Calculated properties

crystal	case	method	remark	thermodynamic energy threshold E_thr at 0 K [eV]
gas-phase dissociative ionization e⁻ + Sn(MeCp)2 → Sn(MeCp)⁺ + MeCp + 2 e⁻	-	ωB97M-V//ωB97X-D3(BJ)	not checked against measurements	7.65
reaction NbF4(NCO)(g) + e⁻ → NbF4⁺(g) + NCO(g) + 2e⁻	-	CCSD(T)//ωB97X-D3(BJ)	not checked against measurements	12.07
gas-phase ion-pair formation e⁻ + SbCl3(NMe3) → SbCl2(NMe3)⁺ + Cl⁻ + e⁻	-	CCSD(T)//ωB97X-D3(BJ)	not checked against measurements	5.92
gas-phase DEA pathway of Ni(CO)(PF3) with Ni(PF3)⁻ as the ionic fragment and CO as the neutral fragment	-	CCSD(T)//ωB97X-D3(BJ)	not checked against measurements; some of this molecule's thresholds have a large triples correction; spin-contaminated	1.17
gas-phase DEA pathway of MoF5(NiPr2) with MoF5⁻ as the ionic fragment and NiPr2 as the neutral fragment	-	r2SCAN-D4//ωB97X-D3(BJ)	not checked against measurements	-0.70
dissociative electron attachment to gas-phase MoO2Cl2(THF) yielding O and MoOCl2(THF)⁻ as a loosely bound ion–neutral complex	thf: tetrahydrofuran	r2SCAN-D4//ωB97X-D3(BJ)	not checked against measurements	4.71
gas-phase dissociative ionization e⁻ + Co(vtms)(CO)(NO) → Co(CO)(NO) + SiMe3(vinyl)⁺ + 2 e⁻	vtms: vinyltrimethylsilane	B2GP-PLYP-D3(BJ)//ωB97X-D3(BJ)	not checked against measurements	10.65
gas-phase dissociative electron attachment e⁻ + RhCp(NCMe) → Rh(NCMe)⁻ + Cp	NCMe: acetonitrile	B2GP-PLYP-D3(BJ)//ωB97X-D3(BJ)	not checked against measurements; a ground state's spin is unsure; an electronic state is unsure	3.39
gas-phase dissociative electron attachment e⁻ + YEt2(NH2) → YEt2⁻ (rearranged) + NH2	-	ωB97M-V//ωB97X-D3(BJ)	not checked against measurements	3.55
gas-phase ion-pair formation e⁻ + GeMe3Et → GeMe3⁺ + C2H5⁻ + e⁻	-	CCSD(T)//ωB97X-D3(BJ)	not checked against measurements	9.90
gas-phase dissociative electron attachment e⁻ + Y(NH2)(OEt)2 → Y(NH2)(OEt) + OEt⁻	-	B2GP-PLYP-D3(BJ)//ωB97X-D3(BJ)	not checked against measurements	3.21
gas-phase dissociative electron attachment e⁻ + Mg(NH2)(NEt2) → Mg(NH2) + NEt2⁻	-	CCSD(T)//ωB97X-D3(BJ)	not checked against measurements	2.41